According to transition-state theory on rev-vdW-DF2//r²SCAN+rVV10 (no better than guessing on published processes), the initial uptake of MoOF4 with no inhibitor on a-Si$_{3}$N$_{4}$ (4.3 NH$_{2}$/nm², 4.3 NH/nm²) vs. a-SiO$_{2}$ (4.1 OH/nm²) (p$_{precursor}$ = 10 Pa) (remark: this method missed its lab check on sticking probabilities; first steps on ideal surfaces, not a film's selectivity; one patch of a glass that a learned potential made; the slab has a lower form; this approach missed its lab check on selectivity) has a lg of the rate of uptake on Si$_{3}$N$_{4}$ divided by the rate of uptake on SiO$_{2}$, T = 250 °C of 0.7, a lg of the rate of uptake on Si$_{3}$N$_{4}$ divided by the rate of uptake on SiO$_{2}$, T = 400 °C of 1.4 and a lg of the rate of uptake on Si$_{3}$N$_{4}$ divided by the rate of uptake on SiO$_{2}$, T = 550 °C of 1.8.